Simulation summary

compound, symmetry, theory, result
PbPd₂O₆, P-31m, r2SCAN+rVV10, formation energy -0.60 eV/atom
TiZn₂, P6₃/mmc, DFT (PBE), largest atomic moment 0.93 μB; magnetisation 0.31 T; size of the spin polarisation at Fermi level 20 %; lead of parallel spins over the best other order 27 meV per magnetic atom